Simulation summary

W (wolfram) (space group Im-3m, cubic), Mn replacing W at a ⟨100⟩ dislocation of edge character, b = ⟨100⟩, line direction ⟨011⟩, slip plane (011), defect spacing of 8.9 Å along the line | r2SCAN on PBEsol geometries (remark: this method missed its lab check) | binding energy to the dislocation (positive if they attract): 1.46 eV
the reaction MoO2Br2* → MoO2Br* + Br* on Mo(321) precovered with 7.2 CO per nm², 1.11 nm² cell | rev-vdW-DF2 (remark: this method missed its lab check on clean surfaces' barriers; the saddle has no imaginary mode on a rigid slab; the layer rearranges into a higher form than its reference, and a lower one may exist; the clean surface's value is doubtful) | energy of the transition state less that on the clean surface, both relative to the gas: 2.33 eV
O out-diffusion at the Si-terminated hex-MoSi₂(10-11) surface, oxygen at 1.4 atoms/nm², resurfacing from the most favorable site at most 2.15 Å deep to the most favorable surface site | RPBE on rescaled rev-vdW-DF2 geometries (remark: not checked against measurements; a host atom moved far off its site; the saddle leads to a state with a displaced host atom; not the effective barrier, as the route passes a lower minimum that would trap the atom) | energy of the saddle point relative to the starting site (without zero-point energy): 0.07 eV
the reaction Ru(chd)(CO)3* → Ru(chd)(CO)2* + CO* on Ru(10-15) precovered with 5.9 O per nm², 1.69 nm² cell, chd: 1,3-cyclohexadiene | harmonic transition-state theory on r2SCAN+rVV10//rev-vdW-DF2 (remark: the same calculation in rev-vdW-DF2 missed its lab check on clean surfaces' barriers; a ligand is bound by another atom than usual; the layer rearranges into a higher form than its reference, and a lower one may exist; an adsorbed state may be short-lived; the search may have missed a lower arrangement of the layer; may be too fast, as any rise to the separated fragments isn't counted) | log10 of the forward rate constant in s⁻¹ (200 °C): 11.7 | log10 of the forward rate constant in s⁻¹ (300 °C): 11.9 | log10 of the forward rate constant in s⁻¹ (400 °C): 12.0
Rh(CH₂CHCH₂)(CO)₂ on Rh(100) | rev-vdW-DF2 (remark: this method missed its lab check) | adsorption energy (negative if bound): -3.73 eV | formation energy (against Rh(s), CH4(g), H2O(g) and H2(g)): 3.94 eV
free-standing (001) slab of monoclinic (P21/c) ZrO₂ with 6 cation layers, 2×1 cell, bare, 2 In on Zr sites and 1 O vacancy per 54 Å² cell, dopants in the outermost cation layer | one-shot HSE06 on r2SCAN+rVV10 orbitals and geometries (remark: not checked against measurements) | solution energy (taking up bixbyite In2O3 and giving off monoclinic ZrO2): 0.129 eV per In
gaseous HO2, name: hydroperoxyl radical | binary-encounter-Bethe (BEB) theory on G0W0 levels//ωB97X-D3(BJ) (remark: not checked against measurements) | electron-impact ionization rate coefficient (Maxwellian electrons, kT = 2 eV): 3.1e-17 m³/s | electron-impact ionization rate coefficient (Maxwellian electrons, kT = 3 eV): 3.3e-16 m³/s | electron-impact ionization rate coefficient (Maxwellian electrons, kT = 5 eV): 2.8e-15 m³/s | electron-impact ionization rate coefficient (Maxwellian electrons, kT = 10 eV): 1.8e-14 m³/s
WC (tungsten monocarbide) (space group P-6m2, hexagonal), S bound to the W vacancy, vacancy creation plus S insertion beside 2 C, H₂S dissociating to supply S and give off H₂, removed W at the pure element's chemical potential | r2SCAN (remark: not checked against measurements) | solution energy (without zero-point energy): 7.11 eV | solution energy (with zero-point energy): 7.02 eV
the reaction AlH(CH3)2F* → AlH(CH3)2* + F* on Al/Ru-terminated RuAl(110) | RPBE//rev-vdW-DF2 (remark: the barrier may be too low, as DFT didn't follow the whole path) | activation barrier from the adsorbed reactant: 0.76 eV
an O vacancy with added H near the interface of amorphous Al2O3 on SnO(001), 2.7 Å into the SnO from interface 1 | HSE06+D3(BJ) (remark: one site in one model; one charge is only metastable; the passivant doesn't stay bonded at the defect; includes a wider rearrangement of the stack; an unsure charge correction; this method missed its lab check) | transition level above valence band of SnO (+2/+1): 0.83 eV | transition level above valence band of SnO (+1/0): 2.20 eV
TiB₂ (titanium diboride) (space group P6/mmm, hexagonal), interstitial vanadium diffusion | RPBE on r2SCAN geometries (remark: not checked against measurements; may not be converged with the cell's size) | solution energy at the highest saddle (against bulk V): 10.41 eV
reaction TaHCp2* → TaCp2* + H* on N-terminated ε-TaN(10-11) | optB88-vdW//rev-vdW-DF2 (remark: this method puts whole depositions too far uphill; an adsorbate's ring lies on the surface, and has nearly left its metal) | reaction energy (each species adsorbed separately): -0.51 eV